Simulation summary

Compound, Symmetry, Case, Method, Remark, Result
aragonite-type praseodymium orthoborate, -, temperature: 300, r²SCAN, -, "κL along the highest-κ direction at 300 K (r2SCAN, BTE) 4.50 W/mK; average LTC at 300 K excluding isotope scattering, from r2SCAN Boltzmann transport calculations 4.72 W/mK; relative weight of four-phonon processes in the scattering of heat-conducting phonons at 300 K (r2SCAN Boltzmann transport) 6 %; mean free path above which phonons carry half of the heat at 300 K (Boltzmann transport, r²SCAN) 21.1 nm"
Tl4Al3Si3O12Cl, P-43n, -, r²SCAN, -, E_form -2.55 eV/atom
Yb2ThS4, I-42d, -, HSE06, -, "computed smallest direct band-gap energy Eg,dir 1.78 eV"
Pb2HoSbO6, P21/c, -, HSE06, 4f levels left out, "computed smallest direct band-gap energy Eg,dir 3.84 eV"